crystal & system & theory & remark & result \\
\hline
Mo(CO)6 adsorbed on fluorinated monoclinic HfO2(001), with 7.6 bridging F per nm² & coverage 0.95 per nm², intact & r2SCAN+rVV10 & not checked against measurements; one of several forms of this termination; the surface is metastable, as it has a lower form & adsorption energy (negative if bound) -0.99 eV \\
AsH$_3$ on clean NiAl(110) & undissociated, 1.08 molecules/nm² & r2SCAN+rVV10 & this method missed its lab check; at best metastable, as a reacted form is lower in r2SCAN+rVV10 & adsorption energy (negative if bound) -0.75 eV \\
HfCp2Cl2 adsorbed on amorphous SiO2 with 4.1 F per nm² & undissociated, 0.69 molecules/nm² & r2SCAN+rVV10 & not checked against measurements; one small patch, and a learned potential made the glass; the surface is metastable, as it has a lower form & adsorption energy (negative if bound) -0.75 eV \\
Br adatom on Al/Sc-terminated Al$_3$Sc(111) & - & r2SCAN+rVV10//rev-vdW-DF2 & the same calculation in rev-vdW-DF2 missed its lab check & adsorption energy E$_{ads}$ (negative = bound) -3.62 eV; E$_{form}$ using HBr gas and H$_2$ gas as references -1.93 eV \\
C$_2$H$_4$ on Cl-terminated Si$_{0.5}$Ge$_{0.5}$(100)-(2×1), with one Cl per dimer atom & undissociated, 0.82 molecules/nm² & r2SCAN+rVV10 & not checked against measurements; one random arrangement of the alloy; at best metastable, as a reacted form is lower in r2SCAN+rVV10 & adsorption energy (negative if bound) -0.17 eV \\
clean C54-TiSi$_2$(001) with adsorbed SiHCl$_3$ & undissociated, 0.64 molecules/nm² & r2SCAN+rVV10 & not checked against measurements; the thin slab distorts; the surface is metastable, as it has a lower form; at best metastable, as a reacted form is lower in r2SCAN+rVV10 & adsorption energy (negative if bound) -0.80 eV \\
CF$_3$CH$_2$OH/hydroxylated α-Al$_2$O$_3$(0001), bridging OH density 15.3 nm⁻² & undissociated, 0.73 molecules/nm² & r2SCAN+rVV10 & not checked against measurements & adsorption energy (negative if bound) -0.90 eV \\
AsH$_3$ on 1 ML H-capped Si(111) (one H atop each top Si) & undissociated, 0.87 molecules/nm² & HSE06-D3//r2SCAN+rVV10 & not checked against measurements & adsorption energy (negative if bound) -0.22 eV \\
SiMe3Cl adsorbed on β-Si3N4(0001) with 6.0 OH and 6.0 NH per nm² & undissociated, 0.67 molecules/nm² & rev-vdW-DF2//r2SCAN+rVV10 & not checked against measurements; the surface is metastable, as it has a lower form & adsorption energy (negative if bound) -0.40 eV \\
MoO2Cl2 adsorbed on hydroxylated wurtzite ZnO(10-10), with 3.0 terminal OH, 3.0 bridging OH and 3.0 H2O per nm² & coverage 0.75 per nm², intact & RPBE-D3//r2SCAN+rVV10 & not checked against measurements; at best metastable, as a reacted form is lower in r2SCAN+rVV10; a bond of the surface opens & adsorption energy (negative if bound) -1.04 eV \\
MoOCl$_2$ on Si-terminated tetragonal MoSi$_2$(112) with 12.1 preadsorbed O atoms per nm² & simulation cell of 1.24 nm² in the surface plane & r2SCAN+rVV10//rev-vdW-DF2 & the same calculation in rev-vdW-DF2 missed its lab check on clean surfaces; the surface itself rearranges; the layer rearranges into a higher form than its reference, and a lower one may exist; an adsorbed state may be short-lived; the layer has a lower arrangement that the search missed; may include a further rebuilding of the surface & adsorption energy E$_{ads}$ (negative = bound) -1.66 eV; weakening of adsorption relative to the clean surface (positive if weaker) 2.66 eV \\
EtSH adsorbed on hydroxylated β-Ga2O3(010), with 5.8 terminal OH and 5.8 bridging OH per nm² & undissociated, 0.73 molecules/nm² & r2SCAN+rVV10 & not checked against measurements & adsorption energy (negative if bound) -0.88 eV \\
SiCl$_2$/Mo(111) & - & rev-vdW-DF2 & this method missed its lab check; some starts fell apart, so it may be short-lived & adsorption energy E$_{ads}$ (negative = bound) -3.43 eV; formation energy referenced to gas-phase HCl, SiH$_4$ and H$_2$ -3.62 eV \\
SiMe3(NHSiMe3) adsorbed on hydroxylated bixbyite Y2O3(111), with 3.1 bridging OH per nm² & coverage 0.52 per nm², intact & r2SCAN+rVV10 & not checked against measurements & adsorption energy (negative if bound) -1.06 eV \\
Hf(NMe2)4 adsorbed on bare rutile TiO2(110) & coverage 0.87 per nm², intact & rev-vdW-DF2//r2SCAN+rVV10 & not checked against measurements; partly dissociated, with a bond stretched by over 18%; the gap nearly closes, so it's sensitive to the cell and method; depends on the slab's thickness; at best metastable, as a reacted form is lower in r2SCAN+rVV10 & adsorption energy (negative if bound) -2.10 eV \\
SiH2 adsorbed on bare Ge(100), with buckled dimers (p(2×2)) & coverage 0.78 per nm², intact & ωB97M-V//r2SCAN+rVV10 & the same calculation in r2SCAN+rVV10 missed its lab check & adsorption energy (negative if bound) -2.83 eV \\